DFT results

rhombohedral Mo₂VB₆ [R-3m] by DFT-PBEsol (remark: doubtful: the cell and its end members may not have kept one structure) => alloy formation enthalpy from the P6/mmm parent compounds VB₂ and MoB₂ 7.234 meV per atom